Formula	Space group	Case	Theory	Remark	Result
a stack of MoSe2, WSe2 and MoSe2 (bottom to top) in AbA CaC AcA stacking	-	sites lettered from the bottom, anions in capitals, strained to a common lattice	HSE06 on r²SCAN+rVV10 geometries	not checked against measurements	wavefunction weight on layer 2 from the bottom at the conduction band edge E<sub>c</sub> 0.00 %; wavefunction weight on layer 3 from the bottom at the conduction band edge E<sub>c</sub> 100 %
gallium phosphide (GaP)	-	Cl<sub>P</sub>	DD-RSH-CAM	a charge may not be stable; a further charge may be stable	lowest stable charge state q -2 e
Hf(NMe2)4 adsorbed on bare θ-TaN(0001), ending in Ta	-	intact molecule, surface coverage 1.12 nm^-2	r²SCAN+rVV10	the surface is metastable, as it has a lower form; at best metastable, as a reacted form is lower in r2SCAN+rVV10	deformation energy of the substrate 0.28 eV; molecular deformation energy on adsorption 1.49 eV; ΔE<sub>int</sub> of the deformed adsorbate and slab -5.74 eV; non-local van der Waals contribution to the adsorption energy -1.42 eV
loss of one H atom from adsorbed AlH<sub>2</sub>(CH<sub>3</sub>) to the surface, forming AlH(CH<sub>3</sub>)* and H*, on Al-terminated RuAl(100)	-	-	rev-vdW-DF2	the saddle has no imaginary mode on a rigid slab	Al–H distance in the transition state, breaking bond 3.57 angstrom; Bader charge on the adsorbate in the transition state (net) -0.51 e; ZPE(TS) − ZPE(reactant state) -0.08 eV
P substituting for Sc at the coincidence interface of Al3Sc(111) with two sheets of graphene	-	one solute atom per 0.87 nm², matched at 3:16 surface cells, rotated by 30°, graphene strained by 1.8% and 1.8%	RPBE+D4	the same calculation in r2SCAN missed its lab check; an idealized interface, with no sites tried inside the graphene	Rice-Wang change in work of separation per solute atom, solute on the Al<sub>3</sub>Sc fracture surface (negative if embrittling) -0.11 eV
gaseous BrO2	-	name: bromine dioxide	B2GP-PLYP-D3(BJ)//ωB97X-D3(BJ)	not checked against measurements	vertical IE 11.03 eV; adiabatic ionization energy 11.03 eV; vertical electron affinity (VEA) 2.05 eV; EA_ad 2.36 eV; VDE of the anion 2.44 eV
wurtzite polymorph of AlN with 4.17 vacancies per 100 cation sites charge-balanced by 4.17 vacancies per 100 N sites	-	single-domain configuration, supercell of Al<sub>46</sub>N<sub>46</sub>, σ<sub>ij</sub> = 0 for all components	DFT (LDA)	-	e33 1.62 C m⁻²; e31 -0.58 C m⁻²; e15 -0.28 C m⁻²; clamped-film piezoelectric coefficient e<sub>31</sub>,f -1.14 C m⁻²
loss of one O atom from adsorbed CH<sub>3</sub>C(N)CHO to the Cu(111) surface, leaving CH<sub>3</sub>C(CH)N* and O*	-	-	r²SCAN+rVV10//rev-vdW-DF2	not checked against measurements	energy of reaction with all species adsorbed separately 0.64 eV
the reaction Ru(PF3)5(g) + 15 CH3CH2OH(g) → Ru(s) + 15 CH3CHO(g) + 5 PH3(g) + 15 HF(g)	-	-	rev-vdW-DF2	this method missed its lab check, putting depositions too far uphill	electronic energy change of the reaction, ΔE 22.53 eV; Δ<sub>r</sub>G at 200 °C, p<sub>i</sub> = 1 bar for every gas 5.44 eV; Δ<sub>r</sub>G at 300 °C, p<sub>i</sub> = 1 bar for every gas 2.52 eV; Δ<sub>r</sub>G at 400 °C, p<sub>i</sub> = 1 bar for every gas -0.41 eV
amorphous ternary oxide containing indium and zinc in a mole ratio of 1 to 5	-	Zn atom (bonded to 5 O; 3.96 Å from the defect) at interstitial H (charge -1; as H on metal; nearest metals Zn at 1.7 Å, Zn at 1.7 Å, In at 2.7 Å, In at 3.0 Å and Zn at 3.0 Å)	LAK on r²SCAN geometries	such values missed their lab check; a learned potential made the glass; usually not the lowest form at this charge; the sign means little, as η is near 1	C_Q(⁶⁷Zn) 20.6 MHz
bare, unpassivated (100) TiN	-	surface Ti atom (bonded to 5 N, and to O of the adsorbate; 0.2 Å above the adsorbate-free surface's top heavy atom; one of 2 alike) beside reacted H2O2 (split into 2 × OH (on Ti)), surface coverage 0.86 nm⁻²	PBEsol ΔSCF on r²SCAN+rVV10 geometries	its lab check passed, but had no case like this; other products may be lower	titanium 2p3/2 core-electron binding energy shift (ΔCEBE) from the same level in the substrate 0.71 eV
a-Si<sub>3</sub>N<sub>4</sub> with 4.3 NH<sub>2</sub>/nm² and 4.3 NH/nm²	-	reaction C2H3O2* + H2O → AcOH + OH* at a full inhibitor layer of acetic acid (bound by AcOH + NH2* → C2H3O2* + NH3; 4.3 per nm²), cell footprint 1.16 nm², gas pressure set to 10 Pa	transition-state theory on r²SCAN+rVV10	this method missed its lab check on layers' densities and losses; its edge-sharing tetrahedra may be unusually reactive; one patch of a glass that a learned potential made; the slab has a lower form	Arrhenius desorption energy E<sub>des</sub> of the gaseous product, T = 250 °C 0.80 eV; log10 of the frequency factor for desorption of the gaseous product in s⁻¹ at 250 °C 17.6; decadic logarithm of the rate constant for release of the gaseous product from the surface in s⁻¹ at 250 °C 9.9
aqueous [Ru(CH3N5)(OH)2(H2O)3]⁺	-	octahedral, doublet, ligand bound by 1 ring N, protonated at ring N; ligand, in any protonation state: 5-aminotetrazolate	B3LYP-D4/C-PCM with no outer waters	-	highest harmonic vibrational frequency 3808 cm^-1
amorphous phase of In-Ga-Zn-O with 4:2:3 cation stoichiometry	-	Ga atom (bonded to 4 O; 3.31 Å from the defect) at interstitial H (charge -1; as a hydroxyl; nearest metals In at 2.6 Å, In at 2.7 Å, In at 2.8 Å, In at 2.8 Å and Zn at 3.1 Å)	HSE06 on r²SCAN geometries	such values missed their lab check; a learned potential made the glass; it may ionize in a larger cell; metals trap two of the electrons, and in HSE06 such forms are almost never as stable as charge +1; includes a lasting rearrangement of the glass	C_Q(⁷¹Ga) -25.3 MHz
bulk non-polar orthorhombic (Pbcn) HfO2	-	-	PBEsol on r²SCAN+rVV10 geometries	not checked against measurements	energy with respect to the bulk monoclinic (P21/c) phase 133.1 meV per cation
the gas-phase dissociative ionization e⁻ + SeBr2 → SeBr + Br⁺ + 2 e⁻	-	-	ωB97M-V//ωB97X-D3(BJ)	not checked against measurements	reaction threshold energy from thermochemistry at 0 K 13.60 eV
clean tungsten (110) surface	-	reaction [C2H6N]* + Hf(OiPr)4 → OiPr* + [C2H6N]Hf(OiPr)3 (Hf(OiPr)4 = tetraisopropoxohafnium) at a full inhibitor layer of bis(dimethylamino)dimethylsilane (bound by SiMe2(NMe2)2 → SiC4H12N* + C2H6N*; 1.3 per nm²), A = 1.48 nm² per cell	rev-vdW-DF2//r²SCAN+rVV10	not checked against measurements	overall reaction energy, separated reactants to separated products 0.54 eV
wurtzite GaN with 33.3% Lu on the cation sublattice	-	(0001) film, 0% biaxial strain, one Ga<sub>32</sub>Lu<sub>16</sub>N<sub>48</sub> SQS	r²SCAN+rVV10	not checked against measurements	basal-plane static dielectric constant at fixed strain 10.44; ε<sub>33</sub>^S (static) 12.94
the gas-phase dissociation In(Me-amd) → In + Me-amd	-	Me-amd: N,N'-dimethylacetamidinato	r²SCAN-D4//ωB97X-D3(BJ)	not checked against measurements	bond dissociation energy (BDE) at 0 K 3.12 eV
substitutional point defect F_N in an unsupported h-BN monolayer	-	-	r²SCAN+rVV10 with spin–orbit coupling	such values missed their lab check	E(+/2+) - E<sub>VBM</sub> -0.60 eV; charge-state transition energy E(+2/+1) on the absolute vacuum scale -6.64 eV; E(0/+) - E<sub>VBM</sub> -0.37 eV; charge-state transition energy E(+1/0) on the absolute vacuum scale -6.41 eV; E(-/0) - E<sub>VBM</sub> 4.84 eV; charge-state transition energy E(0/-1) on the absolute vacuum scale -1.21 eV
an N vacancy near the interface of SiO2 on the polar faces of GaN	-	3.9 Å into the GaN from interface 1, the Ga face, (0001), of GaN against SiO2, at a site bonded to 4 Ga	hybrid DFT (HSE06)	one site in one model; a metastable level; this method missed its lab check	vertical charge transition level above the GaN VBM (charge +2 → +1) 1.42 eV; reorganisation energy released in charge state +1 after vertical charge transition from +2 0.95 eV; vertical charge transition level above the GaN VBM (charge +1 → +2) -0.37 eV; reorganisation energy released in charge state +2 after vertical charge transition from +1 0.84 eV; ΔQ between the relaxed geometries of charge states +2 and +1 3.9 amu^½ Å
diamond-cubic Ge	Fd-3m	interstitial Ti	hybrid DFT (HSE06)	a lower state may be missing; a further charge may be stable; this method missed its lab check	lowest stable charge state q 0.00 e
interstitial Ga atom in sp²-bonded a-BN	-	q = +1 e, averaged over the simulation cells	DD-PBE0 on r²SCAN geometries	not checked against measurements; the glass is a bond-switching model; may be too low, as a lower state was found	barrier to diffuse 10 Å from its lowest-energy site 3.18 eV
amorphous phase of In-Ga-Zn-O with 5:1:6 cation stoichiometry	-	Zn atom (neighbours O at 1.91, 1.93, 1.97 and 2.33 Å; nearest metal Zn at 2.84 Å; 2.9 Å from the defect) at interstitial H (charge +1; as a hydroxyl; nearest metals Zn at 2.6 Å, In at 2.7 Å, In at 2.7 Å, In at 2.9 Å and Zn at 2.9 Å)	r²SCAN ΔSCF	not checked against measurements; a learned potential made the glass; without the cell's charged background, about 0.2 eV higher per unit of positive charge	core-electron binding energy shift ΔCEBE of Zn 2p from the Zn mean in the defect-free film 0.15 eV
zinc oxide (ZnO)	-	Cu<sub>i</sub>, defect charge +1, conc. 1E20 cm-3, w/o free-carrier scattering, directional avg.	HSE06 (partly with r²SCAN force constants) + T-matrix and Boltzmann transport	the same calculation in r2SCAN missed its lab check on dopants that give free carriers; the defect's scattering is probably a little low	lattice thermal conductivity κ<sub>L</sub> at 200 K 48.3 W/(m K); lattice thermal conductivity κ<sub>L</sub> at 400 K 24.8 W/(m K); lattice thermal conductivity κ<sub>L</sub> at 600 K 16.6 W/(m K)
InGaZnO<sub>4</sub> (amorphous, low density, 5.24 g/cm³)	-	Ga atom (with a share of the trapped electrons; neighbours O at 1.90, 1.92 and 1.95 Å; nearest metal Zn at 2.55 Å; 1.58 Å from the defect) at an O vacancy (charge 0; the missing O was bonded to 1 Ga and 2 Zn; nearest metals Ga at 1.6 Å, Zn at 1.7 Å, Zn at 2.1 Å, Zn at 2.9 Å and Ga at 3.0 Å)	DFT (r2SCAN)	such values missed their lab check; a learned potential made the glass; includes a lasting rearrangement of the glass; the sign means little, as η is near 1	C_Q(⁷¹Ga) -14.6 MHz; EFG tensor asymmetry 0.97
gaseous SiH3O	-	name: siloxy radical	r²SCAN-D4//ωB97X-D3(BJ)	not checked against measurements	vertical IE 11.02 eV; IP_ad (cation rearranges during geometry optimization) 6.39 eV; vertical electron affinity (VEA) 2.58 eV; VDE of the anion 3.40 eV
aniline adsorbed on Si0.5Ge0.5(100)-(2×1), with one H on each dimer atom	-	intact molecule, surface coverage 0.82 nm^-2	RPA+rSE@PBEsol//r²SCAN+rVV10	not checked against measurements; one random arrangement of the alloy	energy of adsorption, negative when adsorption is favorable -0.41 eV
gas-phase reaction TaCl4Br → TaCl3Br + Cl	-	-	ωB97M(2)//PBE0-D3(BJ)	-	bond dissociation enthalpy at 298 K 349.8 kJ mol⁻¹
O vacancy with added N near the amorphous Al<sub>2</sub>O<sub>3</sub>/amorphous InGaZnO<sub>4</sub> interface	-	in the amorphous InGaZnO<sub>4</sub>, 0.7 Å away from interface 2	DFT (r2SCAN)	one site in one model; a lower structure may be missing; not checked against measurements	DFT reaction energy of passivation against N<sub>2</sub> molecules, E<sub>F</sub> at mid-gap in amorphous InGaZnO<sub>4</sub> (negative values exothermic) 2.07 eV; DFT reaction energy of NH<sub>3</sub> passivation with 3/2 H<sub>2</sub> by-product, E<sub>F</sub> at mid-gap in amorphous InGaZnO<sub>4</sub> (negative values exothermic) 3.06 eV
O interstitial near the amorphous Al<sub>2</sub>O<sub>3</sub>/amorphous InGa<sub>3</sub>Zn<sub>2</sub>O<sub>8</sub> interface	-	z = 2.9 Å into a-Al<sub>2</sub>O<sub>3</sub> (z = 0 at interface 2), nearest bonded atoms 2 O at q = +2 and 3 Al at q = -2	DFT (r2SCAN)	one site in one model; a metastable level in HSE06; the glass itself may hold the carrier; the same calculation in HSE06 missed its lab check	0/-1 trap level above the valence band edge of amorphous InGa<sub>3</sub>Zn<sub>2</sub>O<sub>8</sub> 1.24 eV; -1/-2 trap level above the valence band edge of amorphous InGa<sub>3</sub>Zn<sub>2</sub>O<sub>8</sub> 1.48 eV
amorphous SiO2 with 4.1 F per nm²	-	ligand transfer F* + SiCl4 → Cl* + SiFCl3, which hands Cl to a top Si atom (originally bonded to 3 O and 1 F), 1.45 nm² cell	rev-vdW-DF2//r²SCAN+rVV10	not checked against measurements; one patch of a glass that a learned potential made	adsorption energy before reaction (negative if bound) -0.45 eV; overall reaction energy, separated reactants to separated products 0.04 eV; reaction energy before product desorption, relative to the separated reactants 0.09 eV; product desorption energy -0.05 eV